According to DFT-r2SCAN, RhPt₂Ga₂(0001) in P3̄m1 (10.4 Å thick film) has an E_surf of 1.42 J/m2. At the r²SCAN+D3(BJ)+SOC level, MoIr₅Al₄(101) in P4/mmm (11.4 Å thick film) (remark: doubtful: it includes the strain energy of another functional's geometry) shows an E_surf of 3.39 J/m2. At the DFT-r2SCAN level, Rb₂NaRuF₆(110) in Fm3̄m (9.0 Å thick film) shows a calculated bandgap energy of 0.33 eV. At the DFT-HSE06 level, V₄Ru₄Ir₅(100) in I4/m (9.7 Å thick film) shows a calculated bandgap energy of 0.00 eV. At the DFT-PBEsol level, Zr₂RuZn in P4/mmm (remark: doubtful) shows an average electron speed at the Fermi level of 3.477 10⁵ m/s. According to DFT-PBEsol, Cl substituting for Se in BaAg2SiSe2Te2 in C2 (1 in 8) (remark: doubtful) has a substitution energy E_sub of 0.27 eV. At the HSE03 level, ZrTiVSe₆ in Cm shows a largest local spin magnetic moment μ_spin of 1.694 μ_B. At the GFN1-xTB (tight binding) level, a neutral Si-on-C antisite (next to 2 C) in SiC in Amm2 (48-atom cell) shows a calculated max. energy gap near E_F of 0.922 eV and a calculated E_LUMO − E_HOMO of 0.922 eV. Experimentally, undoped SiC (4H, P63mc) has a band gap of 3.26 eV (indirect). At the r²SCAN+D3(BJ)+SOC level, the (010) surface of Rb2SnZn2Te4 in C2/m (4.4 Å film) (remark: doubtful: it includes the strain energy of another functional's geometry) shows an E_surf of 0.30 J/m2. According to DFT-r2SCAN, CaIn₂PbBr₆ in R3 has a hole effective mass (harmonic mean over directions) of 2.516 m0, a VRH shear modulus G of 5.13 GPa, an isotropic Young's modulus in the Voigt–Reuss–Hill (VRH) scheme of 14.09 GPa, a C11 of 29.20 GPa, a C12 of 20.97 GPa and a C13 of 14.89 GPa. According to DFT-PBEsol, a N-on-S substitution (N_S) (next to 3 Mo) in WMoS₂Te₂ in R3m (1 out of 8) (remark: doubtful: the moment doesn't fit the electron count, so bands are partly filled on this k-mesh) has a total magnetization of the cell of 0.557 μ_B and a largest local spin magnetic moment μ_spin of 0.126 μ_B. At the DFT-r2SCAN level, a Zr-on-Hf substitution (Zr_Hf) in HfTaGe in I4/mmm (dopant: Zr, 25%) shows an electronic density of states near the Fermi level (within about 0.4 eV) of 0.433 states/eV per atom. At the DFT-PBEsol level, a Bi-on-Ag substitution (Bi_Ag) in Pd₂AgTe₄ in Fd3̄m (1 out of 8) shows an electronic density of states near the Fermi level (within about 0.4 eV) of 0.557 states/eV per atom. At the DFT-HSE06 level, the (110) surface of Cr3Pd2 in I4/mmm (7.8 Å film) (remark: doubtful: it includes the strain energy of another functional's geometry) shows an E_surf of 1.95 J/m2. According to DFT-HSE06, NaCl-type neptunium nitride has a calculated bandgap energy of 0.00 eV. Experimentally, it has a band gap of 0 eV (NaCl type, metallic, no gap). According to PBEsol+DMFT, a B-on-C substitution (B_C) (site 2 of 8) in MoSi₇C₈ in P3m1 (dopant: B, 12.5%) has a maximum dynamically screened moment of a d shell in the paramagnetic state of 0.116 μ_B and a largest equal-time local magnetic moment of any d shell of 1.737 μ_B. At the r²SCAN+SOC level, WRu₃Al₂(110) in P4/mmm (8.5 Å thick film) shows an electronic density of states near the Fermi level (within about 0.2 eV) of 0.571 states/eV per atom. At the PET-OMat-S (machine-learned potential) level, a Cu-on-Au substitution (Cu_Au) in CaPdAu in C2/m (1 out of 12) shows a substitution energy E_sub of 0.57 eV. According to DFT-r2SCAN, CsFe₂Se₃ in Cmcm has a magnetic moment of 0.83 μB per atom. At the HSEsol level, Pd₂Ni₃GeSi₃(010) in Amm2 (5.4 Å thick film) shows a calculated bandgap energy of 0.00 eV. According to DFT-r2SCAN, a neutral In vacancy (site 3 of 3) in In3AlN3As in Pm (32-atom cell) has a mean outward NN displacement Δr around the defect of 0.221 Å and a displacement d_max of the most displaced host atom of 0.597 Å. According to DFT (LDA), β-zinc pyrovanadate has a formation energy of -2.26 eV per atom. According to DFT-r2SCAN, O substituting for N (site 7 of 8) in InGa7N8 in Pm (1 in 16) has an a-axis lattice constant of 5.618 Å, a lattice constant b of 3.235 Å, a c of 10.58 Å, an average nearest-neighbor distance at the 4-coordinate dopant site of 2.038 Å and a lattice volume change on a per-atom basis of 1.251 %. At the DFT-HSE06 level, an Au-on-As substitution (Au_As) in luzonite (Cu₃AsS₄) (1 out of 4) shows an electronic density of states near the Fermi level (within about 0.4 eV) of 0.218 states/eV per atom.